DFT-PBEsol predicts that V2Pd in P4/nmm (remark: without LO-TO splitting) has a top zone-centre optical mode of 329 cm⁻¹.

DFT-r2SCAN gives Zr2InN in P63/mmc (-0.75% uniaxial strain along [0001]) (remark: without LO-TO splitting) a top zone-centre optical mode of 505 cm⁻¹.

PET-MAD-S 1.6+D3(BJ) (machine-learned potential) gives W2Sr3O9 in No. 166 (remark: without LO-TO splitting) a top zone-centre optical mode of 884 cm⁻¹.

PET-OMat-S (machine-learned potential) gives Li2NaRbSe2 in No. 99 (remark: without LO-TO splitting) a top zone-centre optical mode of 381 cm⁻¹.

MACE-MPA-0 (machine-learned potential) gives Ni2SrBaSi2 in No. 99 (remark: without LO-TO splitting) a top zone-centre optical mode of 295 cm⁻¹.

DFT-r2SCAN gives NbYO4 in No. 63 (remark: without LO-TO splitting) a top zone-centre optical mode of 891 cm⁻¹. When NbYO4 (M fergusonite (monoclinic), C2/c) is measured, the highest zone-centre phonon is 815 cm⁻¹ (powder, Raman-active modes only, Raman spectroscopy).

MACE-MPA-0 (machine-learned potential) predicts that TiAl3-type Pt3Ta (on the lattice of VPt3) (remark: without LO-TO splitting) has a top zone-centre optical mode of 167 cm⁻¹.

PET-OMat-S (machine-learned potential) predicts that BeLiP in No. 194 (remark: without LO-TO splitting) has a top zone-centre optical mode of 684 cm⁻¹.